Calculated properties

Ba2SrSnN (P4/mmm) by r²SCAN+rVV10 → Fermi-level DOS projected onto Ba 5d orbitals (per eV per Ba atom) 0.36, Fermi-level DOS projected onto Sr 4d orbitals (per eV per Sr atom) 0.26, Fermi-level DOS projected onto Sn 5s orbitals (per eV per Sn atom) 0.009, Fermi-level DOS projected onto Sn 5p orbitals (per eV per Sn atom) 1.54, Fermi-level DOS projected onto N 2p orbitals (per eV per N atom) 0.31
hexagonal ScAgGe (No. 189) by r2SCAN → Fermi-level DOS projected onto Sc 3d orbitals (per eV per Sc atom) 0.33, Fermi-level DOS projected onto Ag 4d orbitals (per eV per Ag atom) 0.016, Fermi-level DOS projected onto Ge 4s orbitals (per eV per Ge atom) 0.002, Fermi-level DOS projected onto Ge 4p orbitals (per eV per Ge atom) 0.066
monoclinic Ca₅Rh₂ (No. 15) by r2SCAN → Fermi-level DOS projected onto Ca 3d orbitals (per eV per Ca atom) 0.34, Fermi-level DOS projected onto Rh 4d orbitals (per eV per Rh atom) 0.21
tetragonal Hf₅CrSb₂ (No. 140) by r2SCAN → Fermi-level DOS projected onto Hf 5d orbitals (per eV per Hf atom) 0.67, Fermi-level DOS projected onto Cr 3d orbitals (per eV per Cr atom) 0.66, Fermi-level DOS projected onto Sb 5s orbitals (per eV per Sb atom) 0.010, Fermi-level DOS projected onto Sb 5p orbitals (per eV per Sb atom) 0.079